Computed values

compound	space group	system	method	remark	volume per atom [A^3/atom]
ordered Nb₀.₅Ta₀.₅TiSi₂	No. 47	at 16 GPa	PET-OMat-S (machine-learned potential)	-	14.1
Mo4SSe7	P3m1	-	GFN1-xTB (tight binding)	doubtful: it relaxed to a cell whose proportions differ from the given one's by over 8%	20.0
KPb₂PCl₂	No. 187	at 8 GPa	PET-MAD-S 1.6 (machine-learned potential)	-	24.4
Mo₅B₆	No. 65	+3% biaxial strain in the (010) plane	PET-OMat-S (machine-learned potential)	-	10.3
ordered In₀.₅Al₀.₅P₀.₂₅As₀.₇₅	No. 8	-2.4% uniaxial strain along [010]	PET-OMAD-S (machine-learned potential)	-	24.4
GeSi3O8	Immm	+1.5% biaxial strain in the (001) plane	PBE	-	8.7
ordered Sc₀.₂₅In₀.₂₅Al₀.₅N	No. 6	+2.4% uniaxial strain along [010]	PET-OMat-S (machine-learned potential)	-	12.8
Co₂PtNi₅	No. 123	-	EAM (force field)	-	11.2